DFT (r2SCAN) predicts that SnRb2O2 (P2_12_12_1) (-1.5% biaxial strain in the (001) plane) (remark: without LO-TO splitting) has a highest zone-center phonon frequency of 622 cm-1.